Computed values

## aluminum in the core of the Σ = 19 (116)[11̄0] symmetric tilt CSL boundary in bcc molybdenum, substitutional solute on the Mo site, 1.63 atoms nm⁻²
r2SCAN + Landauer transport results
remark: this method missed its lab check on pure metals' clean boundaries; may not be converged
specific resistance added to the clean boundary's: 0.065 fΩ m²
specific resistance: 0.916 fΩ m²
mean electron reflection probability: 53.1 %
Landauer conductance per area: 0.5791 ×10¹⁵ S/m²

## fcc Cu Σ5 (310)[001] symmetric tilt grain boundary with Co segregant, substitutional solute on the Cu site, 4.95 atoms nm⁻²
LDA + Landauer transport results
remark: the same calculation in r2SCAN missed its lab check on pure metals' clean boundaries; the functionals differ widely on the added resistance; what a magnetic solute adds depends strongly on the functional
specific resistance added to the clean boundary's: 0.286 fΩ m²
specific resistance: 0.435 fΩ m²
mean electron reflection probability: 33.3 %
Landauer conductance per area: 0.7660 ×10¹⁵ S/m²